Simulation summary

Compound  System  Theory  Result
CHC(O)CHC/Mo(110) adsorption system  -  rev-vdW-DF2  minimum adsorbate–surface C–Mo distance 2.11 angstrom; minimum adsorbate–surface O–Mo distance 2.09 angstrom; r_max(C–C), adsorbate-internal bonds 1.48 angstrom; C–H bond distance in the adsorbate 1.10 angstrom; C–O bond distance in the adsorbate 1.39 angstrom
chd adsorbed on Mo/N-terminated β-Mo2N(001)  chd: 1,3-cyclohexadiene  rev-vdW-DF2  minimum adsorbate–surface C–Mo distance 2.23 angstrom; minimum adsorbate–surface H–Mo distance 2.07 angstrom; longest C–H bond in the adsorbed species 1.15 angstrom; r_max(C–C), adsorbate-internal bonds 1.54 angstrom